First-principles data

HSE06 on r2SCAN geometries predicts that an O atom (bonded to 3 In and 1 Zn; 3.03 Å from the defect) at an O vacancy with one H 4.6 Å away (charge -1; as H on metal; the missing O was bonded to 3 In and 1 Zn; the metals nearest to the vacant site are In at 1.7 Å, In at 2.3 Å, In at 2.5 Å, In at 2.5 Å and Zn at 3.5 Å) in amorphous In-Zn oxide (In:Zn = 1:1) (remark: such values missed their lab check; a learned potential made the glass; it may ionize in a larger cell; metals trap two of the electrons, and in HSE06 such forms are almost never as stable as charge +1) has a nuclear quadrupole coupling constant C_Q of ¹⁷O of 4.33 MHz.
r2SCAN+rVV10 predicts that a loss peak (mostly the O-H stretch of OH bonded to Hf; the lower in wavenumber of 2 such) in the infrared difference spectrum (after less before, reacting groups only, field normal to the surface, 20 cm-1 line width) of the step Hf-O-H* + Zr(NMe2)4 → Hf-O-Zr(NMe2)3* + HNMe2 (earlier: HfCl4 binds at O-H and loses Cl as HCl, then H2O replaces the grafted group's Cl with OH, releasing HCl (three times)) on hydroxylated (101) face of α-cristobalite SiO<sub>2</sub> with 4.9 OH nm⁻² present as single silanols (in-plane cell area of 1.6 nm²) (remark: such values missed their lab check in r2SCAN+rVV10; the product may have lower forms) has an ω<sub>harm</sub> of 3807 cm⁻¹.
DFT-r2SCAN gives an O atom (bonded to 2 In and 2 Zn at 1.90 to 2.34 Å) in amorphous In-Zn oxide (In:Zn = 2:1) (defect-free, quenched sample 7) (remark: such values missed their lab check; a learned potential made the glass) a nuclear quadrupole coupling constant C_Q of ¹⁷O of -1.73 MHz and an asymmetry parameter of the nuclear quadrupole interaction of 0.57.
DFT-r2SCAN gives an N interstitial at the Σ11 (113)/[1-10] symmetric tilt GB in NiSi<sub>2</sub> (fluorite structure) (one solute per 0.72 nm² of boundary area) (remark: not checked against measurements; may depend strongly on the coverage; the cut leaves faces that lie above the crystal's plain ones) a Δ(2γ_int) per solute atom in the Rice-Wang model, solute at its most stable site on either fracture surface (negative = embrittling) of -0.54 eV and a change in ideal work of separation per area, solute in its most stable free-surface site on either side of -0.12 J m-2.
r2SCAN on r2SCAN+rVV10 geometries gives intact adsorbed CpH on 0.25 ML O(fcc)/Ir(111)-(2×2) (adsorbed at an areal density of 0.98/nm²) (remark: a bond of the surface opens) a work function with the adsorbate present of 4.71 eV.
DFT (LDA) predicts that wurtzite-type AlN doped with titanium on 2.08% of the cation sites and carbon on 2.08% of the anion sites (fully relaxed, one Al<sub>47</sub>TiCN<sub>47</sub> SQS, lowest unconstrained polarization switching pathway found for 48 f.u.) (remark: not checked against measurements) has a polarisation switching barrier of 92.9 meV per formula unit.
DFT-HSE06 predicts that a chlorine substitutional on oxygen paired with a fluorine substitutional on oxygen in monoclinic O<sub>2</sub>Zr (charge +1, spin 1/2, on the O site with 3 Zr at a mean 2.09 Å and the O site with 3 Zr at a mean 2.09 Å, about C1 symmetry, nucleus: Zr with 7 O at 2.05 to 2.26 Å, 3.23 Å from the atom with the most spin) has a N↑ − N↓ in the atom's Voronoi cell of 0.045 electrons, an atomic s spin population ρ<sub>s</sub> (PAW sphere) of 0.004 electrons, a d-projected spin magnetization within the atom's PAW sphere of 0.035 electrons and a f-electron spin density integrated over the atomic PAW sphere of 0.001 electrons.
r2SCAN-D4//ωB97X-D3(BJ) gives the pre-reaction complex of the gas-phase ligand exchange AlH<sub>2</sub>Cl + BH<sub>3</sub> → AlH<sub>3</sub> + BH<sub>2</sub>Cl (singlet spin state) (remark: not checked against measurements) a ΔH_298 with respect to the isolated reactants of -177.3 kJ/mol.
harmonic transition-state theory on RPBE//rev-vdW-DF2 predicts that the reaction BH3* → BH2* + H* on Ru(10-15) precovered with 1.8 acac per nm² (1.69 nm² cell, acac: acetylacetonate) (remark: the barrier may be too high, as the path starts above the reactants' lowest state; any barrier to entering the layer is left out) has a base-10 logarithm of the reaction probability per incident gas molecule at 300 °C, if not blocked by the layer of 0.0.
RPBE predicts that Nb at the Ru(0001)/TiN(111) coincidence interface with Ti-terminated TiN (solute coverage 1 atom per 1.01 nm², 16:13 coincidence cell, 13.9° rotation, TiN strained 0.3% and 0.3%) (remark: not checked against measurements; an idealized interface, with no sites tried inside the TiN) has an E<sub>seg</sub>,min (from a bulk Ru substitutional site, negative if bound) of -0.17 eV.
r2SCAN ΔSCF on HSE06 geometries gives an O atom (bonded to 2 Si at 1.61 to 1.63 Å with an angle of 147°; 3.1 Å from the defect's centre; 1.0 Å into the Si from the interface) at a Si dangling bond (backed by three Si, a model of the Pb1 centre) with B in place of the Si (charge 0; 1.1 Å into the Si from the interface) in a stack of SiO2 on Si(001) (remark: atoms' shifts narrowly missed their lab check; one small model of the interface) an E<sub>B</sub>(O 1s, with defect) − E<sub>B</sub>(O 1s, same atom without defect) of -0.18 eV.
DFT-HSE06 predicts that a magnesium substitutional on hafnium paired with a nitrogen substitutional on oxygen in polar orthorhombic HfO<sub>2</sub> (space group Pca2<sub>1</sub>) (charge +2, spin 1/2, on the O site with 3 Hf at a mean 2.10 Å, about C1 symmetry, nucleus: Hf with 6 O at 2.05 to 2.22 Å and 1 N at 2.31 Å, 2.31 Å from the atom with the most spin) (remark: the electron may be partly the host's own; the isotropic part lacks core polarization) has an isotropic component of the ¹⁷⁷Hf hyperfine tensor of -7.38 MHz and a ¹⁷⁷Hf dipolar HFC A<sub>dip</sub> (A∥ = A<sub>iso</sub> + 2A_dip) of 1.10 MHz.